Calculated properties

According to BEEF-vdW, SrMg$_2$As$_2$ (#139) has a C44 of -2.81 GPa. According to PBEsol, CuSiPS (R3m) has a C44 of 43.59 GPa, a Poisson's ratio ν$_H$ in the Hill approximation of 0.298, a polycrystalline P-wave velocity of 6.635 km s⁻¹, an aggregate shear-wave velocity V$_S$ of 3.561 km s⁻¹ and an elastic Debye temperature θ$_D$ of 456.8 K. According to Stillinger-Weber (force field), Hg$_4$CdS$_5$ (#160) has a C44 of 24.38 GPa, a Poisson's ratio ν$_H$ in the Hill approximation of 0.321, a polycrystalline P-wave velocity of 3.808 km s⁻¹, an aggregate shear-wave velocity V$_S$ of 1.954 km s⁻¹ and an elastic Debye temperature θ$_D$ of 222.6 K. At the PET-OMAD-S (machine-learned potential) level, TaZr$_2$Mo$_5$ (#139) shows a C44 of 35.17 GPa, a Poisson's ratio ν$_H$ in the Hill approximation of 0.381, a polycrystalline P-wave velocity of 4.781 km s⁻¹, an aggregate shear-wave velocity V$_S$ of 2.100 km s⁻¹ and an elastic Debye temperature θ$_D$ of 275.5 K. According to LDA, AuPbSb (#216) has a C44 of 8.15 GPa, a Poisson's ratio ν$_H$ in the Hill approximation of 0.413, a polycrystalline P-wave velocity of 2.918 km s⁻¹, an aggregate shear-wave velocity V$_S$ of 1.124 km s⁻¹ and an elastic Debye temperature θ$_D$ of 127.2 K. According to PET-OMAD-S (machine-learned potential), BaCuP (#187) has a C44 of 28.12 GPa, a Poisson's ratio ν$_H$ in the Hill approximation of 0.262, a polycrystalline P-wave velocity of 4.275 km s⁻¹, an aggregate shear-wave velocity V$_S$ of 2.429 km s⁻¹ and an elastic Debye temperature θ$_D$ of 284.9 K. According to MACE-MPA-0 (machine-learned potential), Ga$_5$Al$_3$N$_6$As$_2$ (#156) has a C44 of 41.57 GPa, a Poisson's ratio ν$_H$ in the Hill approximation of 0.306, a polycrystalline P-wave velocity of 5.872 km s⁻¹, an aggregate shear-wave velocity V$_S$ of 3.105 km s⁻¹ and an elastic Debye temperature θ$_D$ of 432.1 K. According to MACE-MPA-0 (machine-learned potential), MgAu$_2$Al (#123) has a C44 of 42.51 GPa, a Poisson's ratio ν$_H$ in the Hill approximation of 0.377, a polycrystalline P-wave velocity of 3.467 km s⁻¹, an aggregate shear-wave velocity V$_S$ of 1.543 km s⁻¹ and an elastic Debye temperature θ$_D$ of 201.5 K.